Task: estimate the rev-vdW-DF2 result for 3R-gallium selenide (+2.4% (0001) biaxial strain, out-of-plane dimension fixed).
Answer: E_strained − E_unstrained 8.970 meV/atom and direction-averaged in-plane stress σip (positive for tension) 2.425 GPa

Task: estimate the PET-MAD-S 1.6 (machine-learned potential) result for YSc2In3N6 in P3m1 (+2% biaxial strain in the (0001) plane).
Answer: E_strained − E_unstrained 12.40 meV/atom and direction-averaged in-plane stress σip (positive for tension) 7.693 GPa

Task: estimate the DFT-LDA result for NaCl-type lithium hydride (under uniaxial strain of -3% in the [110] direction).
Answer: E_strained − E_unstrained 2.542 meV/atom and axial stress under uniaxial loading (tensile positive) -3.659 GPa

Task: estimate the DFT-LDA result for orthorhombic HfTi3O8 in No. 65 (+1% (001) biaxial strain).
Answer: E_strained − E_unstrained 2.629 meV/atom and direction-averaged in-plane stress σip (positive for tension) 3.904 GPa